First-principles data

An As atom (bonded to 3 Ga at 2.42 to 2.46 Å; 0.0 Å from the defect's centre; 0.7 Å into the GaAs from the interface) at an As dangling bond (backed by three Ga) (charge -1; 0.7 Å into the GaAs from the interface) in a stack of (110) GaAs capped with HfO2 was studied in hybrid DFT (HSE06) (remark: one small model of the interface), where its q_IAO(As) in the ground state equals -0.27 e.